Simulation summary

GGA-PBE run on BN, free-standing 2D crystal, +2.4% uniaxial strain along the shortest lattice vector finished: energy relative to the unstrained structure = 12.87 meV atom⁻¹, uniaxial stress (tension positive) = 6.243 N/m
MEAM (force field) run on Mn3Fe5 [Im-3m, no. 229] finished: bulk modulus B = 160 GPa
r²SCAN run on Ga3P2As [Imm2] finished: hole eff. mass (directional harmonic avg.) = 0.193 m_0
LDA run on InGaAlSb3 [P3m1, no. 156] (remark: doubtful: it includes the strain energy of another functional's geometry) finished: ΔHf = -0.09 eV per atom
GGA-PBE run on Cs2NaAlCl6 [Fm-3m, no. 225] finished: calculated VBM–CBM gap = 3.98 eV
GGA-PBEsol run on In3Cu5O4 [Cm, no. 8] finished: ΔHf = -0.43 eV per atom
GGA-PBEsol run on K2Pd3Se4 [Fddd, no. 70] finished: ΔHf = -0.69 eV per atom
MACE-MPA-0+D3(BJ) (machine-learned potential) run on InGa3Se2S2 [P3m1, no. 156] (remark: without LO-TO splitting) finished: ω_max(Γ) = 311 cm⁻¹
GGA-PBE run on HfFe5Sn2Ge2 [Cm, no. 8], (100) plane strained biaxially by +3%, remaining dimensions unchanged finished: ⟨dNN⟩ = 2.588 Å, minimum first-shell distance around Ge = 2.573 Å, maximum distance from Ge to its first-shell neighbors = 3.139 Å
GGA-PBEsol run on ScNbO4 [P-4m2, no. 115], constrained to the YNbO4 lattice (remark: doubtful) finished: electron band mass = 0.61 m_0
r²SCAN run on Ba3AgVO6 [R-3c, no. 167] finished: net spin moment = 0.00 Bohr magnetons per atom
optB88-vdW run on SiGe [P-6m2, no. 187] finished: elastic stiffness c33 = 169.1 GPa, elastic stiffness c44 = 46.58 GPa, Poisson's ratio (Voigt–Reuss–Hill average) = 0.192, empirically estimated Vickers hardness = 8.384 GPa, longitudinal sound velocity vl (polycrystalline) = 6.207 km s⁻¹, S-wave velocity of the polycrystalline material = 3.832 km s⁻¹
HSE run on WSe2, free-standing 2D crystal finished: calculated smallest valence-to-conduction band gap at the same k-point = 2.183 eV
rev-vdW-DF2 run on SnPtS2Se2, free-standing 2D crystal, uniaxial strain of +0.5% in the sheet plane, transverse to the shortest primitive vector finished: calculated VBM–CBM gap = 0.90 eV
GGA-PBEsol run on Pb2BiTaO6 [P4/mmm, no. 123] finished: V/N = 15.0 Å3/atom
PBE+D3(BJ) run on SnSe2 [Ibam, no. 72] finished: hole eff. mass (directional harmonic avg.) = 0.472 m_0